Calculated properties

| crystal | space group | theory | CBM effective mass [m₀] |
|---|---|---|---|
| Ge₃SiO₈ | C2/m | r²SCAN | 0.31 |